DFT results

According to r2SCAN, ordered Ga0.5Al0.5N (R3m) (ε_[11-20] = -1%, uniaxial) has a mean transverse normal strain of 0.234 %.